Ba1 In2 La3 (Pm) by r2SCAN → elastic stiffness constant C11 44.6 GPa, elastic stiffness constant C12 20.9 GPa, elastic stiffness constant C13 18.1 GPa, elastic stiffness constant C22 60.7 GPa, elastic stiffness constant C23 32.9 GPa, elastic stiffness constant C33 55.0 GPa
Ni3 Zr2 (Fdd2) by r2SCAN → elastic stiffness constant C44 44.8 GPa, elastic stiffness constant C55 56.0 GPa, elastic stiffness constant C66 59.7 GPa
Rb2 Te2 (P-62m) by r²SCAN+rVV10 → elastic stiffness constant C11 23.5 GPa, elastic stiffness constant C12 13.9 GPa, elastic stiffness constant C13 8.0 GPa, elastic stiffness constant C33 21.2 GPa, elastic stiffness constant C44 8.3 GPa
elpasolite Rb2NaYF6 by r2SCAN → elastic stiffness constant C11 81.9 GPa, elastic stiffness constant C12 20.5 GPa, elastic stiffness constant C44 18.7 GPa